Calculated properties

Ag₂Br₂Cl₂Zn(221̄) surface (C2, #5) by r²SCAN+rVV10 → surface energy 0.31 J/m2
Al₉Fe₂(102̄) surface (P2₁/c, #14) by r2SCAN → surface energy 1.44 J/m2
Cu₄InMg(210) surface (F4̄3m, #216) by r2SCAN → surface energy 1.43 J/m2
Bi₂BrS₄Sc(102) surface (P2₁/m, #11) by r²SCAN+rVV10 (remark: perhaps lowered by a distortion) → surface energy 0.20 J/m2
Cu (Fm-3m), (111) surface by r2SCAN → surface energy 1.59 J/m2; vs measured: Cu (Fm-3m): mean surface energy = 1.6 J/m² (just below melting point, approximate)
Hg4Te3Se (P-4m2), (114) surface by r²SCAN+rVV10 → surface energy 0.26 J/m2
FeMn₆Rh(112) surface (P4/mmm, #123) by r2SCAN → surface energy 2.14 J/m2
Mg₂Pt₉W(111) surface (P4/mmm, #123) by r2SCAN → surface energy 2.14 J/m2
Ca2Nb2O7 (P-31m), (20-21) surface by r2SCAN → surface energy 0.57 J/m2
Ge₂NbNi₂Sc(112̄0) surface (R3m, #160), spin-restricted by r2SCAN → surface energy 2.21 J/m2
In₂S₂Se(101) surface (I4₁md, #109) by r²SCAN+rVV10 (remark: may be polar) → surface energy 0.63 J/m2
Al₂Ca₄O₁₁Si₂(112̄) surface (Cc, #9) by r2SCAN (remark: may be polar) → surface energy 1.41 J/m2
trigonal Ge₂Sr(101̄1) surface by r2SCAN → surface energy 0.70 J/m2
NaErF4 (I41/amd), (213) surface by r2SCAN → surface energy 0.55 J/m2
Hg2WO4 (C2/c), (24-1) surface by r2SCAN → surface energy 0.32 J/m2
Sr4PtO6 (R-3c), (12-32) surface by r2SCAN → surface energy 1.19 J/m2